DFT results

Ba4SnGeBi4 (Cm) by GAM -> energy relative to the composition-weighted average of Ba₂GeBi₂ and Ba₂SnBi₂ in their C2/m forms 2.083 meV/atom